- WC (space group P-6m2), dissolved Be, rich limits set by the pure elements or spontaneous vacancies, ignoring other compounds: PBEsol on r2SCAN geometries (remark: the same calculation in r2SCAN missed its lab check) equilibrium activation energy of diffusion by C vacancies, from its most stable site (W-rich) 7.24 eV, equilibrium activation energy of diffusion by C vacancies, from its most stable site (C-rich) 8.22 eV
- an As vacancy with added F near the interface of Al2O3 on In-terminated InAs(001), 2.0 Å into the InAs from interface 1, the upper cation-terminated (001) face of InAs against Al2O3: r2SCAN meta-GGA (remark: one site in one model; a nearby site is lower; a lower state of another sort isn't counted; includes a wider rearrangement of the stack; the defect moves or rebonds away from this site; its depth differs with its charge; not checked against measurements) binding energy (positive if bound) relative to interstitial F 7.3 Å into the InAs (Fermi level at the VBM of InAs) 1.15 eV, binding energy (positive if bound) relative to interstitial F 7.3 Å into the InAs (Fermi level at mid-gap of InAs) 1.15 eV, binding energy (positive if bound) relative to interstitial F 7.3 Å into the InAs (Fermi level at the CBM of InAs) 1.15 eV
- cleavage of the Si–O bond by aqueous HF₂⁻ in the Si(OH)₂F-OSiH₃ cluster model of SiO₂, 2 further explicit waters, etchant at 1 mol/L, associative path: ωB97M-V/C-PCM//B3LYP-D4 (remark: this method missed its lab check) Gibbs energy of the reactant complex relative to the separated reactants (25 °C) 4.4 kJ/mol, Gibbs energy of the first transition state relative to the separated reactants (Si-F forms, 25 °C) 21.9 kJ/mol, Gibbs energy of the first intermediate relative to the separated reactants (adduct, 25 °C) 4.5 kJ/mol, Gibbs energy of the second intermediate relative to the separated reactants (adduct, 25 °C) 27.8 kJ/mol, Gibbs energy of the product complex relative to the separated reactants (25 °C) -5.6 kJ/mol
- the reaction Me-amd* + HI* → HMe-amd* + I* on Cu(111), HMe-amd: N,N'-dimethylacetamidine, Me-amd: N,N'-dimethylacetamidinate: harmonic transition-state theory on RPBE//rev-vdW-DF2 (remark: no saddle, as the path falls straight to the products) log10 of the forward rate constant in s⁻¹ (200 °C, per site at unit coverages) 10.8, log10 of the forward rate constant in s⁻¹ (300 °C, per site at unit coverages) 11.1, log10 of the forward rate constant in s⁻¹ (400 °C, per site at unit coverages) 11.3, log10 of the backward rate constant in s⁻¹ (300 °C, per site at unit coverages) -1.6
- Si₀.₅Ge₀.₅(100) with Si-bonded OH and Ge-bonded H on each dimer, placed on alternate sides of the row, recoil ejection of GeH from the surface, kick along the outward normal to the group GeH as a whole, which has 2 Ge-Ge and 1 Ge-Si bonds to the surface and whose Ge lies 2.09 Å below the highest atom, 1.22 nm² cell at 0 K, one trajectory after a recoil of 8.068 eV, the departing fragment being the kicked atoms with any ligands that hung on them, less any that have broken away: r2SCAN molecular dynamics magnetic moment within the departing fragment's atomic spheres (at 11.8 fs) 0.00 μB, magnetic moment within the departing fragment's atomic spheres (at 23.8 fs) 0.00 μB, magnetic moment within the departing fragment's atomic spheres (at 38.8 fs) 0.00 μB, magnetic moment within the departing fragment's atomic spheres (at 57.61 fs) 0.00 μB, magnetic moment within the departing fragment's atomic spheres (at 81.94 fs) 0.00 μB, magnetic moment within the departing fragment's atomic spheres (at 108.11 fs) 0.66 μB
- non-crystalline In-Zn oxide of metal composition In:Zn = 1:1, Zn atom (bonded to 4 O; 3.81 Å from the defect) at an O vacancy (charge +2; the missing O was bonded to 1 In and 3 Zn; nearest metals In at 1.9 Å, Zn at 2.2 Å, Zn at 2.6 Å, Zn at 3.0 Å and Zn at 3.3 Å): r2SCAN meta-GGA (remark: such values missed their lab check; a learned potential made the glass; includes a lasting rearrangement of the glass) quadrupole coupling C_Q of ⁶⁷Zn 37.2 MHz, field-gradient asymmetry η 0.21
- gaseous CoH(iPr-amd), name: (N,N'-diisopropylacetamidinato)hydridocobalt: G0W0@ωB97X-D3(BJ)//ωB97X-D3(BJ) (remark: not checked against measurements) binding energy of occupied level 25 (counted from the highest, with levels of like energy grouped) 13.7 eV, binding energy of occupied level 26 (counted from the highest, with levels of like energy grouped) 13.8 eV, binding energy of occupied level 27 (counted from the highest, with levels of like energy grouped) 14.0 eV, binding energy of occupied level 28 (counted from the highest, with levels of like energy grouped) 14.3 eV, binding energy of occupied level 29 (counted from the highest, with levels of like energy grouped) 14.4 eV, binding energy of occupied level 30 (counted from the highest, with levels of like energy grouped) 14.7 eV
- gas-phase ion-pair formation e⁻ + Mg(NMe2)2 → Mg(NMe2)⁻ + NMe2⁺ (rearranged) + e⁻: r2SCAN-D4//ωB97X-D3(BJ) (remark: not checked against measurements) thermochemical threshold energy at 0 K 7.47 eV